First-principles data

| Formula | Space group | System | Theory | Remark | Result |
|---|---|---|---|---|---|
| CaTcF6 | R-3, no. 148 | -1% isotropic strain within the (0001) plane | PBEsol | doubtful: the average over energy may be far from the value at the Fermi level itself, and can even change the other way | density of states within about 0.2 eV of the Fermi level 1.873 states/eV per atom |
| C6H5IN2 | P-1 | - | LDA | doubtful: it includes the strain energy of another functional's geometry | formation energy -0.08 eV per atom |
| WRe2S4Se2 | P-6m2, no. 187 | - | r2SCAN+rVV10 | - | density of states within about 0.2 eV of the Fermi level 0.444 states/eV per atom |
| Fe3Co4Ni5 | P4/mmm, no. 123 | - | MACE-MPA-0 (machine-learned potential) | - | elastic constant C44 119.3 GPa; Poisson's ratio (Hill average) 0.305; longitudinal speed of sound in a polycrystal 5.861 km/s; transverse speed of sound in a polycrystal 3.104 km/s; elastic Debye temperature 461.2 K |
| Ba4ZnCuF12 | C2/m, no. 12 | - | HSE12s | - | computed band gap 6.17 eV |
| NbZrW2C4 | P2/m, no. 10 | - | PET-OMAD-S (machine-learned potential) | - | shear modulus (Hill average) 152.2 GPa; Young's modulus (Hill average) 389.2 GPa; Poisson's ratio (Hill average) 0.279; longitudinal speed of sound in a polycrystal 6.601 km/s; transverse speed of sound in a polycrystal 3.657 km/s; elastic Debye temperature 546.3 K |
| KRb3Li4Te4 | P-1, no. 2 | - | PBEsol | - | volume 30.9 Å³ per atom |
| Ga7N3As3Sb | Imm2, no. 44 | - | PET-OMAD-S (machine-learned potential) | - | formation energy -0.12 eV per atom |